First-principles data

2H-silicon carbide, -2% axial strain in the [11̄00] direction by GW (G0W0 from LDA) → computed band gap 3.02 eV [measured: unstrained SiC (2H, P63mc): band gap = 3.2 eV]
In2SeS (R3m) by PBE+D3(BJ) → bulk elastic modulus 28 GPa
Nb6CdIn (Pm-3) by DFT-PBE → density of states N(E) averaged over approximately EF ± 0.2 eV 1.503 states/eV per atom
titanium orthosilicate (TiSiO₄) (Cmmm, No. 65), lattice fixed to that of SnSiO₄ by DFT (r2SCAN) → reciprocal of the direction-averaged inverse hole effective mass 1.688 m0